{"compound": "ordered In0.5Ga1.5O3", "space_group": "Cm", "system": "+1.5% biaxial strain in the (001) plane, other dimensions held", "method": "GGA-PBE", "energy relative to the unstrained structure [meV/atom]": 4.954, "average of the two in-plane principal stresses (tension taken as positive) [GPa]": 4.681}
{"compound": "Pb7Bi4Se13 (lead bismuth selenide)", "space_group": "C2/m", "system": "-1% uniaxial strain along [100]", "method": "PET-OMAD-S (machine-learned potential)", "energy relative to the unstrained structure [meV/atom]": 0.300, "uniaxial stress (+ tensile, − compressive) [GPa]": -0.333}
{"compound": "Y2SiGeO7", "space_group": "Cm", "system": "-2% uniaxial strain along [010]", "method": "GGA-PBEsol", "energy relative to the unstrained structure [meV/atom]": 1.589, "uniaxial stress (+ tensile, − compressive) [GPa]": -1.715}
{"compound": "BN", "space_group": "Fmm2", "system": "+2% uniaxial strain along [010]", "method": "vdW-DF-cx", "energy relative to the unstrained structure [meV/atom]": 0.593, "uniaxial stress (+ tensile, − compressive) [GPa]": 0.942}
{"compound": "TaW2Mo", "space_group": "P2/m", "system": "-1% uniaxial strain along [010]", "method": "EAM (force field)", "energy relative to the unstrained structure [meV/atom]": 1.680, "uniaxial stress (+ tensile, − compressive) [GPa]": -3.298}
{"compound": "β-BiI", "system": "+3.6% biaxial strain in the (100) plane, other dimensions held", "method": "DFT-LDA", "energy relative to the unstrained structure [meV/atom]": 13.47, "average of the two in-plane principal stresses (tension taken as positive) [GPa]": 1.399}
{"compound": "Ba2ZrTiO6 (barium zirconium titanium oxide)", "space_group": "P4mm", "system": "-1.2% biaxial strain in the (001) plane", "method": "rigid-ion Morse (force field)", "remark": "doubtful", "energy relative to the unstrained structure [meV/atom]": 4.317, "average of the two in-plane principal stresses (tension taken as positive) [GPa]": -4.267}
{"compound": "CdSn3S2Se2", "space_group": "R-3m", "system": "+0.5% biaxial strain in the (0001) plane", "method": "DFT-LDA", "energy relative to the unstrained structure [meV/atom]": 0.132, "average of the two in-plane principal stresses (tension taken as positive) [GPa]": 0.439}
{"compound": "In2GaAlN4 (indium gallium aluminum nitride)", "space_group": "I-4", "system": "+1.5% shear strain between [100] and [001]", "method": "GFN1-xTB (tight binding)", "energy relative to the unstrained structure [meV/atom]": 0.519, "shearing stress [GPa]": 0.753}
{"compound": "Sr2HfTiO6", "space_group": "Pmm2", "system": "+3.6% shear strain between [001] and [010]", "method": "GGA-PBEsol", "energy relative to the unstrained structure [meV/atom]": 4.154, "shearing stress [GPa]": 2.884}
{"compound": "vacancy-ordered double perovskite Cs2SnI6", "system": "+0.5% biaxial strain in the (110) plane", "method": "MACE-MPA-0 (machine-learned potential)", "energy relative to the unstrained structure [meV/atom]": 0.111, "average of the two in-plane principal stresses (tension taken as positive) [GPa]": 0.073}
{"compound": "In7P6As", "space_group": "R3m", "system": "-0.8% biaxial strain in the (0001) plane", "method": "GGA-PBEsol", "energy relative to the unstrained structure [meV/atom]": 1.443, "average of the two in-plane principal stresses (tension taken as positive) [GPa]": -1.108}
{"compound": "PdCoOS", "space_group": "R3m", "system": "+2.4% uniaxial strain along [0001]", "method": "GGA-PBE", "energy relative to the unstrained structure [meV/atom]": 8.427, "uniaxial stress (+ tensile, − compressive) [GPa]": 8.072}
{"compound": "ilmenite NaSbO3", "space_group": "R-3", "system": "+1% biaxial strain in the (0001) plane", "method": "DFT-LDA", "energy relative to the unstrained structure [meV/atom]": 2.267, "average of the two in-plane principal stresses (tension taken as positive) [GPa]": 2.806}
{"compound": "Sm-Co-Al compound SmCo2Al3", "space_group": "P6/mmm", "system": "+0.5% biaxial strain in the (0001) plane", "method": "GGA-PBEsol", "remark": "doubtful: the reference from which the result counts may be unsound", "energy relative to the unstrained structure [meV/atom]": -1.164}
{"compound": "MoSSe", "system": "2D slab, +2% uniaxial strain in its plane, at right angles to a shortest lattice vector", "method": "Stillinger-Weber (force field)", "energy relative to the unstrained structure [meV/atom]": 3.518, "2D uniaxial stress σ (positive in tension) [N/m]": 1.870}
{"compound": "Ag-Al compound AgAl", "space_group": "P-6m2", "system": "+0.8% biaxial strain in the (0001) plane", "method": "EAM (force field)", "remark": "doubtful: it relaxed to a cell whose proportions differ from the given one's by over 8%", "energy relative to the unstrained structure [meV/atom]": 1.328, "average of the two in-plane principal stresses (tension taken as positive) [GPa]": 1.533}
{"compound": "Sn2GeSiO8", "space_group": "Pm", "system": "-3% biaxial strain in the (001) plane", "method": "rigid-ion Morse (force field)", "energy relative to the unstrained structure [meV/atom]": 23.22, "average of the two in-plane principal stresses (tension taken as positive) [GPa]": -12.28}
{"compound": "cubic SrTiO3", "space_group": "Pm-3m", "system": "-3% biaxial strain in the (001) plane", "method": "rigid-ion Morse (force field)", "energy relative to the unstrained structure [meV/atom]": 19.28, "average of the two in-plane principal stresses (tension taken as positive) [GPa]": -8.973}
{"compound": "VTiCN", "space_group": "P4/mmm", "system": "+2% uniaxial strain along [001]", "method": "DFT-LDA", "remark": "doubtful", "energy relative to the unstrained structure [meV/atom]": 6.770}
{"compound": "alpha-Ti", "system": "+1% biaxial strain in the (0001) plane", "method": "PET-MAD-S 1.6 (machine-learned potential)", "energy relative to the unstrained structure [meV/atom]": 2.232, "average of the two in-plane principal stresses (tension taken as positive) [GPa]": 2.041}
{"compound": "ordered Mg0.5Zn0.5O", "space_group": "R-3m", "system": "+2% uniaxial strain along [0001], other dimensions held", "method": "r²SCAN", "energy relative to the unstrained structure [meV/atom]": 3.994, "uniaxial stress (+ tensile, − compressive) [GPa]": 6.697}
{"compound": "BiSbSTe2", "system": "2D slab, +0.5% biaxial strain in its plane", "method": "GGA-PBE", "energy relative to the unstrained structure [meV/atom]": 0.252, "mean in-plane 2D stress (positive = tensile) [N/m]": 0.383}
{"compound": "cubic SrSnO3", "space_group": "Pm-3m", "system": "-2% uniaxial strain along [001]", "method": "rev-vdW-DF2", "energy relative to the unstrained structure [meV/atom]": 4.439, "uniaxial stress (+ tensile, − compressive) [GPa]": -5.208}